DFT results

compound & space group & system & method & remark & result \\
\hline
wurtzite AlN & P63mc & B on Al's site next to Mg on Al's site, in its lowest form at each charge & HSE06 hybrid DFT & not checked against measurements & P$_{min}$ (q = -1, E$_{F}$ at VBM), lowest principal value of the elastic dipole tensor P$_{ij}$ (P > 0 for expansion) -13.7 eV; middle of the three eigenvalues of the elastic dipole P, charge state q = -1, Fermi level pinned at the VBM, P > 0 for expansion -4.1 eV; largest principal value of the elastic dipole tensor in charge state -1 with the Fermi level at the VBM (positive for lattice expansion) -1.8 eV \\
surface reaction SiH$_{4}$* + F* → SiH$_{3}$* + HF* on the Si-terminated (111) surface of C54 TiSi$_{2}$ & - & - & harmonic transition-state theory on rev-vdW-DF2 & this method missed its lab check on barriers; a pose with a barely broken bond is lower; the barrier may be far too high, as the path may not begin at the reactant's lowest pose & log10 k$_{fwd}$ (s⁻¹ per site, unit coverages) at 200 °C -3.2; log10 k$_{fwd}$ (s⁻¹ per site, unit coverages) at 300 °C -0.9; log10 k$_{fwd}$ (s⁻¹ per site, unit coverages) at 400 °C 0.8 \\